Calculated properties

compound  space group  functional  cell parameter a [Å]  b-axis lattice constant [Å]  c-axis lattice parameter [Å]  mass density [g/cm^3]  avg. NN distance r_NN [Å]  average distance d_avg from Hf to the 6 nearest atoms [Å]
orthorhombic Pb2HfSnO6  No. 25  GGA-PBEsol  4.098  8.154  4.167  9.630  2.128  2.073